Within r2SCAN, Ti2MoRh (P4/mmm) (P4/mmm ordered phase, 67% dissimilar pairs) (remark: doubtful) is found to have a DOS within ~0.4 eV of EF of 0.726 states/eV per atom and a ΔE relative to the Fm-3m configuration of -3.301 meV per atom.
SrPdIn (Pnma) was studied in PBEsol, where its DOS within ~0.4 eV of EF equals 0.516 states/eV per atom.
Within MS0, ordered Sc4CNSe1.5S0.5 (C2/m) is found to have a DOS within ~0.4 eV of EF of 0.269 states/eV per atom.
Within r²SCAN+rVV10, ordered Sr0.25Ca1.75Ni (P1) ((100) biaxial strain, ε = +3%) is found to have a DOS within ~0.4 eV of EF of 0.804 states/eV per atom.
ScPd2Sb (Fm-3m) was studied in r2SCAN, where its DOS within ~0.4 eV of EF equals 0.316 states/eV per atom.
MgCdCu3Al (P6_3mc) was studied in r2SCAN, where its DOS within ~0.4 eV of EF equals 0.195 states/eV per atom.
Ba4TeSI2 (P2/m) was studied in HSE06, where its DOS within ~0.4 eV of EF equals 0.419 states/eV per atom.
Within r²SCAN-L, Pt10CdIn (Cmmm) (+1.6% biaxial strain in the (001) plane) is found to have a DOS within ~0.4 eV of EF of 0.856 states/eV per atom.